First-principles data

H-covered 4H-SiC(000-1), neutral Ge atom on Si's site, 0.98 nm² cell
functional: r²SCAN+rVV10
remark: its k-points omit Γ, so the gap may be too wide
highest occupied level of the slab (with Ge in the sixth atomic layer, relative to vacuum): -4.12 eV
lowest unoccupied level of the slab (with Ge in the sixth atomic layer, relative to vacuum): -0.97 eV